Calculations on Cd2KMg2P3 (space group R-3m) with MACE-MPA-0 (machine-learned potential) yield a wavenumber of the lowest-lying optical phonon at the Brillouin zone centre (negative if imaginary) of 49.23 cm⁻¹. Calculations on Br6HgInK (space group P312) with GGA-PBEsol yield a wavenumber of the lowest-lying optical phonon at the Brillouin zone centre (negative if imaginary) of 25.10 cm⁻¹, an orientationally averaged electronic relative permittivity εr,∞ of 3.686 and a zero-frequency electronic refractive index (directional average) of 1.920. With rVV10, we obtain for BN (space group Fmm2) (+5.4% shear strain between [001] and [010]) a wavenumber of the lowest-lying optical phonon at the Brillouin zone centre (negative if imaginary) of 750.3 cm⁻¹. Calculations on Ag2CdSnTe4 (space group I-42m) with r²SCAN yield a wavenumber of the lowest-lying optical phonon at the Brillouin zone centre (negative if imaginary) of 27.79 cm⁻¹, an average κL at 300 K of 1.529 W/m·K, a lattice thermal conductivity perpendicular to the c axis at 300 K of 1.565 W/m·K, a c-axis lattice thermal conductivity at 300 K of 1.455 W/m·K and an isotropic average of the lattice thermal conductivity tensor at 300 K in the absence of isotopic disorder of 1.535 W/m·K. With rVV10, we obtain for Ga3Se2Te (space group Cm) (+0.5% biaxial strain in the (001) plane) a wavenumber of the lowest-lying optical phonon at the Brillouin zone centre (negative if imaginary) of 45.94 cm⁻¹. Calculations on Hg3As2I2 (space group C2/m) (at 2 GPa) with LDA yield a wavenumber of the lowest-lying optical phonon at the Brillouin zone centre (negative if imaginary) of 29.97 cm⁻¹. With GGA-PBEsol, we obtain for CaLaNi2Si4 (space group Amm2) (+3% biaxial strain in the (100) plane) a wavenumber of the lowest-lying optical phonon at the Brillouin zone centre (negative if imaginary) of 103.8 cm⁻¹. With vdW-DF3-opt2, we obtain for Sr2SBr2 (space group R-3m) a wavenumber of the lowest-lying optical phonon at the Brillouin zone centre (negative if imaginary) of 57.49 cm⁻¹. Calculations on Br6Ca2Pb (space group C2/m) (+2.4% biaxial strain in the (001) plane, other dimensions held) with HSE06+D3(BJ) yield a wavenumber of the lowest-lying optical phonon at the Brillouin zone centre (negative if imaginary) of 13.34 cm⁻¹. With r²SCAN, we obtain for O3Sr (space group Aea2) (+1.5% shear strain between [100] and [010]) a wavenumber of the lowest-lying optical phonon at the Brillouin zone centre (negative if imaginary) of 63.06 cm⁻¹, an orientationally averaged electronic relative permittivity εr,∞ of 2.857 and a zero-frequency electronic refractive index (directional average) of 1.690. Calculations on BFS (space group P2_1/m) with rVV10 yield a wavenumber of the lowest-lying optical phonon at the Brillouin zone centre (negative if imaginary) of 85.18 cm⁻¹. Calculations on Cs5H4F (space group R-3m) with GGA-PBEsol yield a wavenumber of the lowest-lying optical phonon at the Brillouin zone centre (negative if imaginary) of 25.75 cm⁻¹, an orientationally averaged electronic relative permittivity εr,∞ of 3.091, a zero-frequency electronic refractive index (directional average) of 1.758 and a birefringence (ne − no) of -0.004. With r²SCAN, we obtain for Ga3InN4 (space group Pmm2) a wavenumber of the lowest-lying optical phonon at the Brillouin zone centre (negative if imaginary) of 113.5 cm⁻¹. Calculations on Li3S3SeV (space group R3m) with HSE06 yield a wavenumber of the lowest-lying optical phonon at the Brillouin zone centre (negative if imaginary) of 71.71 cm⁻¹. Calculations on AlAs4In3 (space group I-42m) with PET-OMat-S (machine-learned potential) yield a wavenumber of the lowest-lying optical phonon at the Brillouin zone centre (negative if imaginary) of 57.17 cm⁻¹, an average κL at 300 K of 13.81 W/m·K, a lattice thermal conductivity perpendicular to the c axis at 300 K of 14.30 W/m·K, a c-axis lattice thermal conductivity at 300 K of 12.84 W/m·K and an isotropic average of the lattice thermal conductivity tensor at 300 K in the absence of isotopic disorder of 13.83 W/m·K. With PET-OMAD-S (machine-learned potential), we obtain for La4Ag3Zn (space group P4/mmm) (at 8 GPa) (remark: doubtful: it relaxed to a cell whose proportions differ from the given one's by over 8%) a wavenumber of the lowest-lying optical phonon at the Brillouin zone centre (negative if imaginary) of 43.44 cm⁻¹.